| Crystal | Space group | Case | Theory | Result | measured |
|---|---|---|---|---|---|
| shandite-type Pb2Pd3S2 (0001) | - | - | r2SCAN meta-GGA | work function 4.57 eV | - |
| cubic FNa3Te | Pm-3m | temperature: 300, mass of: F, mass: 1.0 | Boltzmann equation in PET-MAD, on a structure that the potential relaxed and DFT didn't, with F's mass set to 1 | mean lattice thermal conductivity at 300 K by the Boltzmann equation in a learned potential, with one element's mass changed 3.21 W/(m K); lattice thermal conductivity in its best direction at 300 K by the Boltzmann equation in a learned potential, with one element's mass changed 3.21 W/(m K); lattice thermal conductivity in its worst direction at 300 K by the Boltzmann equation in a learned potential, with one element's mass changed 3.21 W/(m K); ratio of the best direction's lattice thermal conductivity to the worst's at 300 K by the Boltzmann equation in a learned potential, with one element's mass changed 1.00; mean lattice thermal conductivity with one isotope of each element at 300 K by the Boltzmann equation in a learned potential, with one element's mass changed 3.24 W/(m K); mean width of the phonons, as a share of their frequency, at 300 K by the Boltzmann equation in a learned potential, with one element's mass changed 2.30 % | - |
| cubic BaLaTlZn | F-43m | - | r2SCAN meta-GGA | net moment 0.00 μB/atom | - |
| triclinic Cd2O16Se7 | P1 | temperature: 300 | HSE06 hybrid DFT | lattice thermal conductivity in its best direction at 300 K by the Boltzmann equation in HSE06 0.70 W/(m K); mean lattice thermal conductivity with one isotope of each element at 300 K by the Boltzmann equation in HSE06 0.57 W/(m K); share of the heat-carrying phonons' scattering that is by four-phonon collisions at 300 K by the Boltzmann equation in HSE06 18.9 %; free path beyond which half of the heat is carried at 300 K by the Boltzmann equation in HSE06 5.8 nm; lattice thermal conductivity along a at 300 K by the Boltzmann equation in HSE06 0.50 W/(m K); lattice thermal conductivity along b at 300 K by the Boltzmann equation in HSE06 0.69 W/(m K) | - |
| rhombohedral Ca2InRh3 | R-3m | spin-orbit: if heavy | r2SCAN with the coupling to phonons | Sommerfeld coefficient γ in r2SCAN, with any correction for spin-orbit coupling 10.52 mJ/(mol K²) | - |
| monoclinic C6La2Sr | P21 | - | strained cells' levels (r2SCAN, without spin-orbit coupling) | electrons' deformation potential 2.2 eV | - |
| Mn2GeSi | P21 | (001) surface | r2SCAN meta-GGA | surface energy 1.43 J/m2 | - |
| HfO2 | C2/m | - | r2SCAN, of the electrons alone, at long wavelengths | refractive index 2.046; birefringence 0.194 | HfO2 (phase not stated): refractive index = 1.95 (infrared) |
| B1 MgS | - | - | r2SCAN+U+rVV10 | energy of formation -1.70 eV/atom | formation enthalpy = -348 kJ/mol (niningerite, 298.15 K) |
| rhombohedral BaInKTe2 | R3m | - | r2SCAN meta-GGA | energy of formation -1.23 eV/atom | - |
| BiTe2 | C2/m | - | r2SCAN, intrinsic part, bands filled at 300 K | spin Hall conductivity in r2SCAN 480 ħ/e S/cm; spin Hall conductivity in r2SCAN with the spin along its own flow 101 ħ/e S/cm | - |
| trigonal Al2HfS4 (0001) | P3m1 | - | r2SCAN+rVV10 | surface energy 0.13 J/m2 | - |
| perovskite CdO3V | Pnma | - | r2SCAN+U | energy of formation -2.02 eV/atom | - |
| trigonal Bi6LaSe2 | P-3m1 | - | r2SCAN, intrinsic part, bands filled at 300 K | spin Hall conductivity in r2SCAN with the spin along its own flow 128 ħ/e S/cm; spin Hall conductivity in r2SCAN 230 ħ/e S/cm | - |
| monoclinic O6SrTi2Y | Pc | - | r2SCAN+U | largest atomic moment 0.61 μB; magnetisation 0.10 T; lead of parallel spins over the best other order 2 meV per magnetic atom | - |
| L12 Co3V | - | - | r2SCAN meta-GGA | density 8.73 g/cm³; cohesive energy 4.75 eV/atom; states at Fermi level 0.658 per eV per atom | - |
| cinnabar HgTe (10-10) | - | - | r2SCAN+rVV10 | surface energy 0.29 J/m2 | - |
| monoclinic Al4La2O15Sr6 | Cc | - | HSE06 hybrid DFT | energy above competing phases 28 meV/atom | - |
| rhombohedral Al3Ga3Zn | R3 | - | r2SCAN meta-GGA | spin polarisation of the current, negative for the minority spin 0.00 %; lowest plasma frequency of any direction 10.50 eV; highest plasma frequency of any direction 10.71 eV; resistivity times mean free path 6.4 10⁻¹⁶ Ω m²; resistivity times mean free path, along the best axis 6.4 10⁻¹⁶ Ω m²; resistivity times mean free path, along the worst axis 6.6 10⁻¹⁶ Ω m² | - |
| rhombohedral BeF6Ge | R-3 | - | r2SCAN meta-GGA | volume 9.8 Å³/atom | - |
| Pt16Sn16S15 | R3 | - | r2SCAN meta-GGA | density 9.81 g/cm³; cohesive energy 4.60 eV/atom | - |
| rhombohedral As3Mg3Y (0001) | R-3 | - | r2SCAN meta-GGA | surface energy 0.69 J/m2 | - |
| Sc3NCl3 | I4132 | - | r2SCAN meta-GGA | spin polarisation of the current, negative for the minority spin 0.00 %; lowest plasma frequency of any direction 2.06 eV; highest plasma frequency of any direction 2.06 eV; resistivity times mean free path 25.8 10⁻¹⁶ Ω m²; resistivity times mean free path, along the best axis 25.8 10⁻¹⁶ Ω m²; resistivity times mean free path, along the worst axis 25.8 10⁻¹⁶ Ω m² | - |
| Y8CoAl7W8O48 | P1 | - | r2SCAN+rVV10 | volume 10.9 Å³/atom | - |